First-principles data

| formula | functional | remark | result |
|---|---|---|---|
| decomposition of chemisorbed or physisorbed SiH3Cl to surface-bound SiH3 and Cl on Si/Ti-terminated Ti5Si3(0001) | RPBE//rev-vdW-DF2 | its magnetic state may differ from rev-vdW-DF2's; the program warned about an electronic state; an earlier saddle may be higher; it probably has a faster way to split; no saddle, and the path may rise further | maximum energy along the proposed reaction path, relative to the adsorbed reactant 0.03 eV; E_max of the proposed path vs. gas-phase reactant -1.68 eV |
| breakdown of Al(CH3)I already adsorbed on molybdenum (110) into AlI* and CH3* | r2SCAN+rVV10//rev-vdW-DF2 | the same calculation in rev-vdW-DF2 missed its lab check; an adsorbate has partly split; a pose with a barely broken bond is lower; no saddle, as the path falls straight to the products | maximum energy along the proposed reaction path, relative to the adsorbed reactant 1.15 eV |